1. Rh(111) with adsorbed CHCHCHCHC: rev-vdW-DF2 shortest bond from adsorbate C to surface Rh 1.97 Å, longest C-C bond length within the adsorbate 1.46 Å, longest C-H bond length within the adsorbate 1.10 Å